Simulation summary

compound & space group & case & theory & remark & result \\
\hline
the Si vacancy on Rh/Si-terminated MnP-type RhSi(101) & - & top atoms shifted to the lowest form found in the cut's own cell & PBEsol + transition-state theory with r2SCAN vibrations & the same calculation in r2SCAN missed its lab check on pure metals' adatoms; a lower path may exist & base-10 logarithm of the defect diffusion coefficient (cm²/s) across [010] at 300 °C -24.9; log10(δD_s / cm³ s⁻¹) at 100 °C across [010], stoichiometric crystal -60.0; log10(δD_s / cm³ s⁻¹) at 300 °C across [010], stoichiometric crystal -41.8; log10(δD_s / cm³ s⁻¹) at 400 °C across [010], stoichiometric crystal -36.8 \\
ZrSi2 & Cmcm & interstitial Zr & PBEsol + transition-state theory with r2SCAN vibrations & the same calculation in r2SCAN missed its lab check on diffusion in compounds; a lower path may exist & log₁₀ of the defect's own diffusivity parallel to a (cm²/s, not multiplied by defect concentration) at 300 °C -7.1 \\
adsorbed lutetium atom on the Al/Lu-terminated (100) facet of Al$_3$Lu in the cubic L1_2 phase & - & bulk-terminated, minimum-surface-energy termination & r2SCAN + transition-state theory with r2SCAN vibrations & this method missed its lab check on pure metals' adatoms; the barrier is too low for transition-state theory; uses lower magnetic states in which it wasn't relaxed & log10 of the single-defect diffusivity in cm² s⁻¹ at 300 °C -4.7; log10 of the mass-transfer surface diffusivity δ$_s$·D$_s$ in cm^3/s at 100 °C, stoichiometric composition -50.4; log10 of the mass-transfer surface diffusivity δ$_s$·D$_s$ in cm^3/s at 300 °C, stoichiometric composition -36.2; log10 of the mass-transfer surface diffusivity δ$_s$·D$_s$ in cm^3/s at 400 °C, stoichiometric composition -32.2 \\
Ni$_2$Si & Pnma & vacant Ni site (Va$_\text{Ni}$) & r2SCAN + transition-state theory with r2SCAN vibrations & this method missed its lab check on diffusion in compounds & log10 of the defect diffusion coefficient along the c axis in cm²/s at 300 °C -11.8 \\
Al3Hf & I4/mmm & Hf vacancy, D022 structure & PBEsol + transition-state theory with r2SCAN vibrations & the same calculation in r2SCAN missed its lab check on diffusion in compounds & lg D of the defect itself, ⊥ c, 300 °C, D in cm² s⁻¹ -25.1 \\
Al$_3$Ni$_5$ & Cmmm & Ni_Al–V_Al defect complex, a < b setting & RPBE + transition-state theory with r2SCAN vibrations & the same calculation in r2SCAN missed its lab check on diffusion in compounds; a lower form of the defect may exist & log10 of the defect diffusion coefficient along the c axis in cm²/s at 300 °C -13.8 \\
missing copper atom on the C2/m CuAl(20$\bar{1}$) surface terminated by both aluminum and copper & - & reconstructed within the 1×1 surface cell to the lowest energy found, bulk cell angle β = 125° & PBEsol + transition-state theory with r2SCAN vibrations & the same calculation in r2SCAN missed its lab check on pure metals' adatoms; a lower path may exist; this form of the face wouldn't be stable in equilibrium & base-10 logarithm of the defect diffusion coefficient (cm²/s) across [0$\bar{1}$0] at 300 °C -14.2 \\
Mo5Si3 & I4/mcm & Mo-Si divacancy & PBEsol + transition-state theory with r2SCAN vibrations & the same calculation in r2SCAN missed its lab check on diffusion in compounds; a lower path may exist & log10 of the defect diffusion coefficient along the c axis in cm²/s at 300 °C -18.4 \\
NiSi & Pnma & native Ni interstitial (Ni$_\text{i}$) & r2SCAN + transition-state theory with r2SCAN vibrations & this method missed its lab check on diffusion in compounds & log10(D$_{defect}$,b / cm² s⁻¹) at 300 °C -18.8 \\
Sc adatom on Al/Sc-terminated C15 Al2Sc(110) & - & bulk-terminated, minimum-surface-energy termination & RPBE + transition-state theory with r2SCAN vibrations & the same calculation in r2SCAN missed its lab check on pure metals' adatoms; its lowest form is Sc on Al's site plus Al adatom; a lower path may exist; no saddle was resolved above the path's highest minimum; the saddle point is unconfirmed; uses lower magnetic states in which it wasn't relaxed; this ideal face wouldn't be stable in equilibrium & base-10 logarithm of the defect diffusion coefficient (cm²/s) across [$\bar{1}$10] at 300 °C -19.5; log10(δD_s / cm³ s⁻¹) at 100 °C across [$\bar{1}$10], stoichiometric crystal -43.9; log10(δD_s / cm³ s⁻¹) at 300 °C across [$\bar{1}$10], stoichiometric crystal -31.5; log10(δD_s / cm³ s⁻¹) at 400 °C across [$\bar{1}$10], stoichiometric crystal -28.1 \\
Hf2Si & I4/mcm & Si on Hf's site paired with one Hf vacancy & RPBE + transition-state theory with r2SCAN vibrations & the same calculation in r2SCAN missed its lab check on diffusion in compounds & log10 of the defect diffusion coefficient along the c axis in cm²/s at 300 °C -17.5 \\
Al$_3$Pd$_2$ & P$\bar{3}$m1 & native Al interstitial (Al$_\text{i}$) & PBEsol + transition-state theory with r2SCAN vibrations & the same calculation in r2SCAN missed its lab check on diffusion in compounds & lg D of the defect itself, ⊥ c, 300 °C, D in cm² s⁻¹ -9.3 \\
Al$_2$Y & Fd$\bar{3}$m & vacant Y site (Va$_\text{Y}$) & r2SCAN + transition-state theory with r2SCAN vibrations & this method missed its lab check on diffusion in compounds & base-10 logarithm of the defect diffusivity in cm²/s at 300 °C -8.3 \\
Ca atom adsorbed on the mixed Ca–Si termination of CrB-type CaSi(001) & - & bulk-terminated surface & r2SCAN + transition-state theory with r2SCAN vibrations & this method missed its lab check on pure metals' adatoms; uses lower magnetic states in which it wasn't relaxed; this ideal face wouldn't be stable in equilibrium & base-10 logarithm of the defect diffusion coefficient (cm²/s) parallel to [100] at 300 °C -8.7; lg(δD) for surface mass transport parallel to [100], δD in cm³/s, T = 100 °C, stoichiometric crystal -27.3; lg(δD) for surface mass transport parallel to [100], δD in cm³/s, T = 300 °C, stoichiometric crystal -21.5; lg(δD) for surface mass transport parallel to [100], δD in cm³/s, T = 400 °C, stoichiometric crystal -19.9 \\
vacancy left by removing one Pd atom from the Pd-terminated (11$\bar{2}$0) surface of Fe$_2$P-type Pd$_2$Si & - & bulk-terminated, minimum-surface-energy termination & r2SCAN + transition-state theory with r2SCAN vibrations & this method missed its lab check on pure metals' adatoms; the vibrations may not be converged with the k-points; this ideal face wouldn't be stable in equilibrium; the crystal distorts easily, so it may depend on the cell; may be far off, as the crystal is nearly unstable & base-10 logarithm of the defect diffusion coefficient (cm²/s) parallel to [001] at 300 °C -13.8 \\
Al vacancy on Al-terminated D513 Ni2Al3(10-10) & - & bulk-terminated, minimum-surface-energy termination & PBEsol + transition-state theory with r2SCAN vibrations & the same calculation in r2SCAN missed its lab check on pure metals' adatoms & base-10 logarithm of the defect diffusion coefficient (cm²/s) across [010] at 300 °C -18.0; log10(δD_s / cm³ s⁻¹) at 100 °C across [010], stoichiometric crystal -47.0; log10(δD_s / cm³ s⁻¹) at 300 °C across [010], stoichiometric crystal -33.3; log10(δD_s / cm³ s⁻¹) at 400 °C across [010], stoichiometric crystal -29.6 \\